Simulation summary

crystal  system  method  remark  transition-state energy referenced to the reactants at infinite separation [eV]  activation energy Ea referenced to the adsorbed state [eV]  ETS(inhibited) − ETS(uninhibited), each at its best site [eV]  reaction energy from the separated reactants to the adsorbed products [eV]
amorphous HfO₂ with 6.7 OH per 100 Å² of surface  reaction GaCl3 → GaCl2* + Cl* at a full inhibitor layer of (dimethylamino)trimethylsilane (bound by SiMe3(NMe2) + H* → SiC3H9* + C2H7N; 2.5 per nm²), 1.19 nm² cell  rev-vdW-DF2//r2SCAN+rVV10  not checked against measurements; one patch of a glass that a learned potential made  -0.24  1.31  1.11  -0.25